Calculated properties

Formula  Symmetry  Method  Electronic contribution to the dielectric constant  Ionic part of the relative permittivity  Refr. index  Birefringence  Below-bandgap Fresnel reflectance  Electronic polarizability [Å³ per formula unit]  observed
wurtzite InP  P63mc  r²SCAN and r²SCAN+rVV10  9.27  2.74  3.04  0.042  0.256  8.93  InP (zincblende, F-43m): electronic permittivity 9.55, refractive index 3.45 (298 K)